First-principles data

[MPB, on r2SCAN with the gap of HSE06] orthorhombic SnGa4O7 (Pmn2_1): minimum wavelength for anomalous GVD in a waveguide = 811 nm